Calculated properties

* AlBr₂* → AlBr* + Br* on Mo(111): optB88-vdW//rev-vdW-DF2 (remark: this method puts whole depositions too far uphill) reaction energy (each species adsorbed separately) -0.45 eV
* clean (111) surface of copper, reaction [C5H4N]* + HfCl4 → Cl* + [C5H4N]HfCl3* at a full inhibitor layer of pyridine (bound by pyridine → C5H4N* + ½ H2; 4.7 per nm²), less one molecule per cell,, 1.48 nm² cell: r2SCAN+rVV10 (remark: not checked against measurements) reaction energy (from the separated reactants to the adsorbed products) -0.17 eV
* surface reaction HCOOH_ads → CHOH_ads + O_ads on Ru(0001) with 9.8 × 10¹⁴ cm⁻² of preadsorbed CO, 1.02 nm² cell: optB88-vdW//rev-vdW-DF2 (remark: not checked against measurements) reaction energy (each species adsorbed separately) 0.08 eV
* the reaction SiF2N(CH3)2* → N(CH3)2* + SiF2* on Si-terminated CoSi2(111): optB88-vdW//rev-vdW-DF2 (remark: not checked against measurements) reaction energy (each species adsorbed separately) 0.63 eV
* Ir(CH₂CHCH)* → Ir* + CH₂CHCH* on the Ir(211) surface: rev-vdW-DF2 (remark: this method puts whole depositions too far uphill) reaction energy (each species adsorbed separately) 0.03 eV
* CH₃CH(CH₃)OH* → CH₃CH(CH₃)O* + H* on Rh(111): rev-vdW-DF2 (remark: not checked against measurements) reaction energy (each species adsorbed separately) -0.29 eV
* MoBr₄* + SiCl₃* → MoBr₃* + SiBrCl₃* step on the (112) surface of tetragonal MoSi₂ with Si termination: RPBE//rev-vdW-DF2 (remark: this method puts whole depositions too far uphill) reaction energy (each species adsorbed separately) -0.75 eV
* clean silicon (001) surface with a 2×1 reconstruction, reaction H2O(g) → OH* + H* (dissociative adsorption; OH goes to the Si atom and H to the Ge atom) at neighbouring atoms of two dimers in one row (bare Si and bare Ge), 2.36 nm² cell: r2SCAN+rVV10 (remark: not checked against measurements; the path was followed in a higher electronic state) reaction energy (from the separated reactants to the product) -2.17 eV
* SiOCH, modeled as methylated amorphous SiO₂ with 2.8 Si-CH₃ and 1.4 OH per nm², reaction Hacac → acac* + H* (by O-H scission, opening one of the surface's Si-O bonds; Hacac = acetylacetone (enol)), 1.45 nm² cell: r2SCAN+rVV10 (remark: not checked against measurements; one patch of a glass that a learned potential made; the slab may have a lower form) reaction energy (from the separated reactants to the adsorbed products) -1.02 eV
* bare W(110), reaction Hf(NEtMe)4 → C12H31HfN4* + H* (by C-H scission; Hf(NEtMe)4 = tetrakis(ethylmethylamido)hafnium) at a full inhibitor layer of acetylacetone (enol) (bound by Hacac → C5H7O2* + ½ H2; 2.7 per nm²), 1.48 nm² cell: optB88-vdW//r2SCAN+rVV10 (remark: not checked against measurements; a product has no bond to the surface, and might desorb) reaction energy (from the separated reactants to the adsorbed products) -0.24 eV
* reaction Ti(CH2)* → Ti* + CH2* on Si-terminated C49-TiSi2(021) (axes a < c < b): optB88-vdW//rev-vdW-DF2 (remark: this method puts whole depositions too far uphill) reaction energy (each species adsorbed separately) -0.06 eV
* otherwise clean Si(001)-2×1 with its in-plane lattice constant strained by −3.0%, reaction SiH2* → SiH* + H* (decomposition of an adsorbed fragment; the group's H moves to a surface Si atom that is two bonds from its site) bridging the two atoms of one dimer (Si and Si), 2.22 nm² cell: r2SCAN+rVV10 (remark: not checked against measurements) reaction energy (to the product, at the best site found) 0.05 eV
* pristine amorphous HfO₂ surface, etch step Br2(g) → Br (on 1 Hf) + Br (on 2 Hf and 1 O) (Br2 breaking its Br-Br bond), 1.19 nm² cell: rev-vdW-DF2//r2SCAN+rVV10 (remark: not checked against measurements; one patch of a glass that a learned potential made) reaction energy (from the separated reactants to the product) -0.84 eV
* the reaction SiHN(CH3)2* → N(CH3)2* + SiH* on Si-terminated PtSi(011) (axes b < a < c): rev-vdW-DF2 (remark: not checked against measurements) reaction energy (each species adsorbed separately) 0.09 eV